{"formula": "ordered Sn0.75Si0.25", "sg": "P-4m2, #115", "xc": "GGA-PBE", "N(E) within ~0.4 eV of E_F [states/eV per atom]": 0.436}
{"formula": "ordered Ge0.4Sn0.6", "sg": "C2/m, #12", "case": "neutral tin monovacancy (next to 4 Sn), 30-atom supercell", "xc": "LDA", "N(E) within ~0.4 eV of E_F [states/eV per atom]": 0.262}
{"formula": "Si2CGe", "sg": "R3m, #160", "xc": "GGA-PBEsol", "N(E) within ~0.4 eV of E_F [states/eV per atom]": 0.205}
{"formula": "Hf4S2Se3Te3", "sg": "P3m1, #156", "case": "tantalum at the hafnium position (site 3 of 4), 1/12 substitution", "xc": "PBE+D3(BJ)", "remark": "doubtful", "N(E) within ~0.4 eV of E_F [states/eV per atom]": 0.257}
{"formula": "K2Au8SnGe3", "sg": "Fmm2", "xc": "GGA-PBE", "N(E) within ~0.4 eV of E_F [states/eV per atom]": 0.326}
{"formula": "Ti", "sg": "Fm-3m", "case": "neutral Ti vacancy, 27-atom cell", "xc": "GGA-PBEsol", "N(E) within ~0.4 eV of E_F [states/eV per atom]": 1.578}
{"formula": "TaTi3O8", "sg": "Pmmm, #47", "xc": "LAK", "N(E) within ~0.4 eV of E_F [states/eV per atom]": 0.518}
{"formula": "ZrMoTe4", "sg": "P21/m, #11", "case": "neutral zirconium monovacancy, 24-atom supercell", "xc": "r2SCAN+rVV10", "N(E) within ~0.4 eV of E_F [states/eV per atom]": 0.471}